Formula	Symmetry	Case	Theory	Result	experimental value
SrSb2HfO6	R3, rhombohedral	-	r2SCAN meta-GGA	formation energy -2.39 eV per atom	-
ZrAuCd2	P4/mmm	-	PET-OMat-S (machine-learned potential)	volume 20.7 Å³ per atom	-
NaLiNb2O6	R3, rhombohedral	-	r2SCAN meta-GGA	volume 12.0 Å³ per atom	-
Sn2Ge3	R3m, rhombohedral	-	HSE06 hybrid DFT	density of states within about 0.2 eV of the Fermi level 0.027 states/eV per atom	-
scheelite-type LuVO4	I41/a, tetragonal	+3% shear strain between [100] and [001]	DD-RSH-CAM+SOC	theoretical band gap 5.52 eV	unstrained LuVO4 (I41/amd): band gap = 3.8 eV (single crystal)
Al4TeSeS2	R3m, rhombohedral	at 2 GPa	rVV10	volume 24.1 Å³ per atom	-
zinc-blende ZnS	F-43m	-1% biaxial strain in the (110) plane	r2SCAN meta-GGA	density 4.192 g/cm³; mean distance to the nearest neighbour 2.320 Å; shortest distance from S to its first shell of neighbours 2.320 Å; longest distance from S to its first shell of neighbours 2.327 Å; strain normal to the (110) plane 0.779 %	unstrained ZnS (α, cubic, F-43m): density = 4.09 g/cm³ (293 K)
Mg2CdSe2Te	Cmc21, orthorhombic	-2% uniaxial strain along [100]	DFT (PBEsol)	volume 28.6 Å³ per atom	-